formula & case & method & remark & forward barrier E$_{a}$,fwd, referenced to the adsorbed reactant [eV] \\
\hline
reaction Ru(hfac)2* → Ru(hfac)* + hfac* on Ru(0001) & hfac: hexafluoroacetylacetonate & r²SCAN+rVV10//rev-vdW-DF2 & the same calculation in rev-vdW-DF2 missed its lab check & 1.18 \\
formation of cyclo[C(CC)CCCHCHCH]* and H* from cyclo[C(CHC)CCCHCHCH]* on the Mo(321) facet & - & RPBE//rev-vdW-DF2 & - & 1.07 \\